First-principles data

AlIn2PAs2 [P3m1] by GGA-PBEsol → hole mass (harmonic mean over directions) 0.105 m_e
scandium yttrium aluminum oxide (ScYAl2O6) [P-3m1], (11-20) plane strained biaxially by +0.8% by GGA-PBEsol → hole mass (harmonic mean over directions) 1.159 m_e, energy relative to the unstrained cell 1.271 meV/atom, mean in-plane stress, positive in tension 2.431 GPa